First-principles data

r²SCAN+rVV10 run on bilayer GaSe finished: layer-breathing force constant per unit area (Kz) = 40.5 GPa/nm, tangential interface stiffness (Kt) = 11.8 GPa/nm, interlayer gap measured between outermost atom centers = 3.30 Å
PBEsol run on HfTa3Ni3Al5 (Cm, No. 8) finished: mass per unit volume = 9.94 g/cc, energy above the lowest-energy combination of other phases = 34 meV/atom, electronic DOS g(EF) = 0.95 per eV per atom
r2SCAN run on film of CoV on a-HfSiO4 (remark: a learned potential made the glass) finished: Φm,vac (separated metal slab) = 3.88 eV, unrelaxed work of separation = 1.63 J/m2
r²SCAN+rVV10 run on R-3c Ti2O3(01-12) on P63mc AlN(11-20) (remark: this method failed a lab check: work of separation) finished: separation work = 3.04 J/m2
r²SCAN+rVV10 with HSE06 band edges run on P63/mmc Ta2AlC(0001) on P63mc AlN(0001)A (remark: this method failed a lab check: a barrier's change between two metals on one substrate) finished: electron barrier height = 2.46 eV, hole barrier height = 3.18 eV
r2SCAN run on Bi2Mg4O9 (P-3c1, No. 165) finished: mass per unit volume = 6.35 g/cc, energy above the lowest-energy combination of other phases = -8 meV/atom, E_coh per atom = 4.50 eV/atom
r²SCAN+rVV10 run on Fm-3m RbBr(100) on P43212 ZnP2(001), fit 2 finished: separation work = 0.253 J/m2, minimum atom–atom distance between film and substrate = 2.53 Å, interface dipole = -1.54 eV
r2SCAN run on BAs(110) contacted by Ag finished: interfacial energy = 1.44 J/m2